DFT results

## strontium lanthanum iron oxide Sr2LaFe3O9 (space group P-3m1, #164)
r²SCAN+U results
m* of holes parallel to the (001) plane: 2.4 m_0
hole effective mass along c: 3.6 m_0